Zr2CN [P4/mmm, tetragonal]; r²SCAN; elastic constant C13: 112.3 GPa; elastic constant C33: 523.4 GPa; elastic constant C44: 175.7 GPa; Poisson's ratio (Hill average): 0.201; longitudinal speed of sound in a polycrystal: 8.490 km/s; transverse speed of sound in a polycrystal: 5.195 km/s
ZrAl3 (zirconium trialuminide) [I4/mmm, tetragonal], at the lattice parameters of TiAl3; PET-OMAD-S (machine-learned potential); lowest optical phonon at the zone centre (negative if imaginary): 158.0 cm⁻¹
TiSi2O6 [C2, monoclinic], (001)-plane biaxial strain: +1.5%; PET-MAD-S 1.6 (machine-learned potential); energy relative to the unstrained cell: 1.340 meV/atom; mean in-plane stress, positive in tension: 0.989 GPa
rock-salt erbium monosulfide, under uniaxial strain of +2.4% in the [001] direction; MACE-MPA-0 (machine-learned potential) (remark: not the ground state); energy relative to the unstrained cell: 7.320 meV/atom; uniaxial stress, positive in tension: 4.593 GPa